{"formula": "reaction CH₂CHCH₂* + O* → CH₂CHCH* + OH* on the Ir(111) surface", "xc": "RPBE//rev-vdW-DF2", "remark": "a lower path, on which other bonds change too, may exist", "activation barrier from the separately adsorbed reactants [eV]": 1.42}
{"formula": "the reaction CH3C(CH2)C(CH2)CH2* + O* → CH3C(CH)C(CH2)CH2* + OH* on Ru(10-15)", "xc": "optB88-vdW//rev-vdW-DF2", "remark": "the same calculation in rev-vdW-DF2 missed its lab check", "activation barrier from the separately adsorbed reactants [eV]": 1.81}
{"formula": "elementary step Rh(CH₃)Cl₂* + H* → RhCl₂* + CH₄* on Al/Rh-terminated RhAl(110)", "xc": "rev-vdW-DF2", "remark": "this method missed its lab check", "activation barrier from the separately adsorbed reactants [eV]": 0.73}
{"formula": "the reaction CH3C(O)2CHC(CH3)O* + O* → CH3C(O)2CHC(CH2)O* + OH* on Mo(111)", "xc": "optB88-vdW//rev-vdW-DF2", "remark": "the same calculation in rev-vdW-DF2 missed its lab check", "activation barrier from the separately adsorbed reactants [eV]": 0.60}
{"formula": "reaction CH₂CHCHCH₂O* + O* → CH₂CHCHCHO* + OH* on the Rh(111) surface", "xc": "r2SCAN+rVV10//rev-vdW-DF2", "remark": "the same calculation in rev-vdW-DF2 missed its lab check; a lower path, on which other bonds change too, may exist; only an estimate, as no saddle converged; the slab's lower magnetic state isn't used", "activation barrier from the separately adsorbed reactants [eV]": 1.27}
{"formula": "reaction CH₂C(N)CH₂O* + O* → CH₂C(N)CHO* + OH* on the Cu(111) surface", "xc": "optB88-vdW//rev-vdW-DF2", "remark": "the same calculation in rev-vdW-DF2 missed its lab check", "activation barrier from the separately adsorbed reactants [eV]": 1.03}
{"formula": "reaction Co(acac)* + H* → Co* + Hacac* on Co/Si-terminated CoSi(100)", "case": "Hacac: acetylacetone (enol), acac: acetylacetonate", "xc": "RPBE//rev-vdW-DF2", "remark": "the saddle is only one stage's, and another may be higher; DFT didn't follow the whole path", "activation barrier from the separately adsorbed reactants [eV]": 1.79}
{"formula": "NH* + O* → OH* + N* on an Al/Sc-terminated Al₃Sc(111) slab", "xc": "RPBE//rev-vdW-DF2", "activation barrier from the separately adsorbed reactants [eV]": 1.71}
{"formula": "SiBr* + H* → HBr* + Si* on tetragonal WSi₂ (112), Si-terminated surface", "xc": "optB88-vdW//rev-vdW-DF2", "remark": "the same calculation in rev-vdW-DF2 missed its lab check", "activation barrier from the separately adsorbed reactants [eV]": 1.50}
{"formula": "SiBr_ads + H_ads -> HBr_ads + Si_ads on TaSi₂(101̄2) (Si-terminated)", "xc": "r2SCAN+rVV10//rev-vdW-DF2", "remark": "the same calculation in rev-vdW-DF2 missed its lab check; the surface itself rearranges; an earlier saddle may be higher", "activation barrier from the separately adsorbed reactants [eV]": 1.86}
{"formula": "the reaction NH3* + O* → NH2* + OH* on Ni-terminated δ-Ni2Si(100) (axes b < a < c)", "xc": "optB88-vdW//rev-vdW-DF2", "remark": "the same calculation in rev-vdW-DF2 missed its lab check", "activation barrier from the separately adsorbed reactants [eV]": 0.68}
{"formula": "reaction CH₂CHO* + O* → CHCHO* + OH* on the W(110) surface", "xc": "optB88-vdW//rev-vdW-DF2", "remark": "the same calculation in rev-vdW-DF2 missed its lab check", "activation barrier from the separately adsorbed reactants [eV]": 1.37}
{"formula": "NbBr₅(a) + H(a) → NbBr₄(a) + HBr(a) on NbSi₂(101̄2) (Si-terminated)", "xc": "optB88-vdW//rev-vdW-DF2", "remark": "the same calculation in rev-vdW-DF2 missed its lab check; a lower path, on which other bonds change too, may exist; probably too high; only an estimate, as no saddle converged; further bonds break past the saddle", "activation barrier from the separately adsorbed reactants [eV]": 1.55}
{"formula": "the reaction Si3H8* + Cl* → SiH3SiH2SiH2* + HCl* on Ni/Si-terminated NiSi(111)", "xc": "rev-vdW-DF2", "remark": "this method missed its lab check", "activation barrier from the separately adsorbed reactants [eV]": 1.23}
{"formula": "elementary step TaF₅* + AlCl₂* → TaF₄* + AlCl₂F* on Al-terminated Al₃Ta(110)", "xc": "rev-vdW-DF2", "remark": "this method missed its lab check", "activation barrier from the separately adsorbed reactants [eV]": 0.07}
{"formula": "Ta(NH₂)Cl₂* + H* → Ta(NH₂)Cl* + HCl* on the N-terminated ε-TaN(101̄1) surface", "xc": "r2SCAN+rVV10//rev-vdW-DF2", "remark": "the same calculation in rev-vdW-DF2 missed its lab check; a much lower path may exist; the saddle is mainly another motion than the bond's breaking; a reactant or product has no intact minimum", "activation barrier from the separately adsorbed reactants [eV]": 3.37}
{"formula": "the reaction Al(C2H5)3F* + TiF3* → Al(C2H5)2F* + Ti(C2H5)F3* on Al-terminated γ-TiAl(110)", "xc": "rev-vdW-DF2", "remark": "this method missed its lab check; a lower minimum lies just before the saddle", "activation barrier from the separately adsorbed reactants [eV]": 0.67}
{"formula": "reaction TiCl4* + SiCl3* → TiCl3* + SiCl4* on Si-terminated TiSi(210) (axes b < c < a)", "xc": "r2SCAN+rVV10//rev-vdW-DF2", "remark": "the same calculation in rev-vdW-DF2 missed its lab check", "activation barrier from the separately adsorbed reactants [eV]": 1.97}